DFT results

Within r2SCAN+rVV10, a surface N atom (bonded to 4 Al; 0.1 Å below the adsorbate-free surface's top heavy atom) beside reacted SF6 (split into F3S (on N) and 3 × F (on Al)) on bare AlN(10-10) (coverage 1.08 per nm²) (remark: other products may be lower) is found to have a shortest N–Al bond length of 1.85 Å and a longest N–Al bond of 1.92 Å.